Task: estimate the DFT (r2SCAN) result for W2NiC2 in Pnma, No. 62.
Answer: magnetic moment per atom 0.00 μB/atom